{"formula": "NH3 adsorbed on Ru(10-11)", "xc": "detailed balance with unit sticking on RPBE//rev-vdW-DF2", "remark": "the same calculation in rev-vdW-DF2 missed its lab check on binding energies", "log10 of the desorption rate constant in s⁻¹ (200 °C)": 8.3, "log10 of the desorption rate constant in s⁻¹ (300 °C)": 9.4, "log10 of the desorption rate constant in s⁻¹ (400 °C)": 10.2}
{"formula": "Al(CH3)ClI adsorbed on Al-terminated γ-TiAl(110)", "xc": "detailed balance with unit sticking on rev-vdW-DF2", "remark": "this method missed its lab check on binding energies; some starts fell apart, so it may be short-lived", "log10 of the desorption rate constant in s⁻¹ (200 °C)": -1.0, "log10 of the desorption rate constant in s⁻¹ (300 °C)": 2.2, "log10 of the desorption rate constant in s⁻¹ (400 °C)": 4.4}